With r²SCAN+rVV10, we obtain for RbLiTiSe3 [C2/c, No. 15] a volume of 25.8 Å³/atom.

Calculations on P11H3 [Cm, No. 8] with r²SCAN+rVV10 yield an electron mass within layers of 0.58 m_e, an electron density of states mass of 2.0 m_e, an effective density of conduction states at 300 K of 7.2e+19 per cm³, a distance to the next conduction band of 0.00 eV, a hole mass of 0.69 m_e and a hole mass within layers of 0.51 m_e.